Calculated properties

Ca2Bi2O7 [Imma], Mo atom occupying a Bi lattice site (site 2 of 2), 1 in every 8 substituted | PBEsol | substitution energy: -4.7 eV